DFT results

Compound; Symmetry; Functional; Computed largest eigenvalue gap in the neighborhood of the Fermi level [eV]; Computed gap between the highest occupied and lowest unoccupied levels [eV]
monoclinic WLa2O6; P21/c; HISS; 5.528; 5.528